Calculated properties

We ran r2SCAN+rVV10 on rescaled rev-vdW-DF2 geometries on interstitial C in the subsurface region of the Ni-terminated δ-Ni2Si (100) surface (b < a < c setting, C coverage 1.9 nm⁻², lowest-energy site ≤ 2.15 Å deep) (remark: the same calculation in rev-vdW-DF2 missed its lab check on pure metals) and found that its relative energy vs. surface C is 0.45 eV.
When C absorbed interstitially just under the Al-terminated NiAl(100) surface (1.5 C nm⁻², minimum-energy subsurface site no deeper than 2.15 Å) is calculated with rev-vdW-DF2 (remark: this method missed its lab check on pure metals; a host atom moved far off its site; metastable, as a structure with a displaced host atom lies lower), the relative energy vs. surface C is 2.04 eV.